Q: What does DFT-PBEsol give for NbW2CrN2 [P4mm]?
A: The net spin moment is 0.3 μB/atom.

Task: estimate the DFT-r2SCAN result for a CrMn2Si(110) slab [Fm-3m] (7.8 Å thick film) (remark: doubtful).
Answer: net spin moment 0.4 μB/atom

Q: What does DFT-HSE06 give for a Fe2Nb2O7(010) slab [C2/m] (4.0 Å thick film)?
A: The net spin moment is 0.7 μB/atom.

Q: What does DFT-r2SCAN give for Fe2Au4Pd3 [C2/m]?
A: The net spin moment is 0.8 μB/atom.